## ScSrPO [Pmc21], neutral O self-interstitial, supercell size: 32 atoms, reference: pure elements
PBEsol results
E_f: -2.68 eV

## PdPtTeSe3 [Pc], (010) slab, d_slab = 18.0 Å
HSE12s results
electron work function: 4.83 eV

## Bi2Ca2Sr2S [I4/mmm], (100) slab, d_slab = 10.3 Å
PBEsol results
computed minimum direct energy gap: 0.626 eV

## ZnCdSi2P4 [I-4], Cd-site Au, 1/5 substitution
PBEsol results
energy of substitution: 0.75 eV